Ni5Ga2Te4 (P-3m1) was studied in r²SCAN+rVV10, where its magnetization M equals 0.00 μB/atom.